Q: What does DFT (PBEsol) give for CGe7 in P-43m, No. 215 (remark: doubtful: it includes the strain energy of another functional's geometry)?
A: The ΔH_mix from the Fd-3m end members C and Ge is 328.2 meV per atom.